DFT results

r2SCAN+rVV10 predicts that the band of the symmetric Si-O stretch of O bonded to two Si (mixed with the symmetric Si-C stretch of CH3 bonded to Si; motion of the slab's own bonds; one mode per cell) at the reacting site after the step O-H* + SiMe3(NMe2) → O-SiMe3* + HNMe2 on Si(100)-(2×1) surface made up of H–Si–Si–OH dimers with all OH groups on one side of the row (1.2 nm² supercell) (remark: the product may have lower forms) has a harmonic frequency of 555 cm⁻¹ and a harmonic wavenumber after deuteration (H → D) of 518 cm⁻¹.
r2SCAN+rVV10 gives the band of the N-H stretch of NH bonded to two Si (9 modes per cell) on β-Si3N4(0001) with 6.0 F and 6.0 NH per nm² (1.5 nm² supercell) (remark: such values missed their lab check in r2SCAN+rVV10) an intensity-weighted harmonic frequency ΣI_iω_i/ΣI_i of 3532 cm⁻¹, an anharmonicity-corrected wavenumber (Morse model) of 3376 cm⁻¹ and a harmonic wavenumber after deuteration (H → D) of 2581 cm⁻¹.
DFT-PBEsol predicts that the band of the O-H stretch of OH bonded to Ru and Si (one mode per cell) at the reacting site after the step O-H* + Ru(EtCp)(dmpd) → O-Ru(EtCp)* + Hdmpd (dmpd = 2,4-dimethylpentadienyl) on α-cristobalite SiO2(101) with 4.9 single silanols per nm² (1.6 nm² cell) (remark: such values missed their lab check in r2SCAN+rVV10; the product may have lower forms) has a harmonic frequency of 3694 cm⁻¹.
r2SCAN+rVV10 predicts that the band of the rock of SiH2 bonded to Cl and O (mixed with the twist of SiH2 bonded to Cl and O; one mode per cell) at the reacting site after the step O-H* + SiH2Cl2 → O-SiH2Cl* + HCl on hydroxylated α-Al2O3(0001) with a bridging OH density of 15.3 nm⁻² (1.4 nm² supercell) (remark: such values missed their lab check in r2SCAN+rVV10; the product may have lower forms) has a harmonic frequency of 671 cm⁻¹.
DFT-r2SCAN gives the N_{i}–O_{i} pair in 4H-SiC (4H polytype, charge +1, Cs symmetry, local vibrational mode: the 2nd highest of 5 found about its light atoms) a harmonic vibrational frequency of 1109 cm⁻¹, a harmonic LVM frequency (defect nitrogen as ¹⁵N instead of ¹⁴N) of 1102 cm⁻¹, a harmonic frequency ω with the defect oxygen atom labeled as ¹⁸O instead of ¹⁶O of 1096 cm⁻¹ and a harmonic vibrational frequency with carbon-13 substituted for carbon-12 at a neighbouring site 1.45 Å from the defect's oxygen atom of 1091 cm⁻¹.
DFT-PBEsol gives the band of the symmetric C-H stretch of CH3 bonded to Si (3 modes per cell) at the reacting site after the step O-H* + SiMe3(NMe2) → O-SiMe3* + HNMe2 on hydroxylated monoclinic HfO2(-111), with 2.3 terminal OH and 2.3 bridging OH per nm² (1.3 nm² cell) (remark: such values missed their lab check in r2SCAN+rVV10; the product may have lower forms) an intensity-weighted harmonic frequency ΣI_iω_i/ΣI_i of 2939 cm⁻¹.
r2SCAN+rVV10 predicts that the band of the symmetric W-O stretch of O bonded to three W (8 modes per cell) on W(110), with half a layer of O in threefold hollows (2×1) (1.1 nm² supercell) (remark: such values missed their lab check in r2SCAN+rVV10) has an intensity-weighted harmonic frequency ΣI_iω_i/ΣI_i of 596 cm⁻¹.
DFT-PBEsol predicts that the band of the in-plane vibration of H bonded to three Ru (the higher in wavenumber of 2 such; one mode per cell) at the reacting site before the step Me* + H* → CH4 (earlier: CH4 dissociates at a bond to H) on Ru(0001) (clean) (1.0 nm² supercell) (remark: such values missed their lab check in r2SCAN+rVV10) has a harmonic frequency of 915 cm⁻¹.
rev-vdW-DF2 predicts that the band of the bend of OH bonded to two Zr (the highest in wavenumber of 4 such; one mode per cell) at the reacting site after the step O-H* + MoO2Cl2 → O-MoO2Cl* + HCl on hydroxylated monoclinic ZrO2(-111), with 4.5 bridging OH per nm² (1.3 nm² cell) (remark: such values missed their lab check in r2SCAN+rVV10; the product may have lower forms) has a harmonic frequency of 841 cm⁻¹.